formula, symmetry, system, functional, result
VO(PO4), P4/n, -, r2SCAN+U, D_calc 3.37 g/cm3; energy relative to competing phases -65 meV atom⁻¹
CaPb5, #164, -, r2SCAN, D_calc 9.83 g/cm3; energy relative to competing phases 22 meV atom⁻¹; cohesive energy per atom 2.94 eV/atom; DOS at the Fermi level 0.40 per eV per atom
ScIn2S4, #164, -, r2SCAN+rVV10, D_calc 3.91 g/cm3; energy relative to competing phases 55 meV atom⁻¹; cohesive energy per atom 4.33 eV/atom
PbGeTeSe, Pmn21, -, r2SCAN+rVV10, D_calc 7.18 g/cm3; energy relative to competing phases 37 meV atom⁻¹; cohesive energy per atom 3.41 eV/atom
MoAs2Te2, #156, -, r2SCAN, D_calc 6.03 g/cm3; energy relative to competing phases -1 meV atom⁻¹; cohesive energy per atom 3.36 eV/atom
LiZnInWO6, R3, no spin, r2SCAN+U, D_calc 7.10 g/cm3
Mg2NiZnGe2, #115, -, PBEsol, D_calc 5.41 g/cm3; energy relative to competing phases 26 meV atom⁻¹; DOS at the Fermi level 0.32 per eV per atom
Ru4BeSi2, #62, -, r2SCAN, D_calc 9.15 g/cm3; cohesive energy per atom 5.87 eV/atom; DOS at the Fermi level 0.535 per eV per atom